Within r2SCAN+U, monoclinic Mo8O21 [#7] is found to have a shear modulus of 36 GPa and a Young's modulus of 82 GPa.
trigonal MnCo2Ge2 [#164] was studied in r2SCAN meta-GGA, where its shear modulus equals 57 GPa and its Young's modulus equals 149 GPa.
cubic MgSc2O4 [#227] was studied in r2SCAN meta-GGA, where its shear modulus equals 81 GPa and its Young's modulus equals 207 GPa.
Within r2SCAN+rVV10, hexagonal NaMo3Se3 [#176] is found to have a shear modulus of 24 GPa and a Young's modulus of 62 GPa.
tetragonal MnGeO4 [#109] was studied in r2SCAN+U, where its shear modulus equals 141 GPa and its Young's modulus equals 356 GPa.
monoclinic LiSbBr4 [#10] was studied in r2SCAN+rVV10, where its shear modulus equals 9 GPa and its Young's modulus equals 22 GPa.
monoclinic Mg2VO3 [#12] was studied in r2SCAN+U, where its shear modulus equals 124 GPa and its Young's modulus equals 300 GPa.
Within r2SCAN meta-GGA, tetragonal ZrRh4In3 [#139] is found to have a shear modulus of 71 GPa and a Young's modulus of 187 GPa.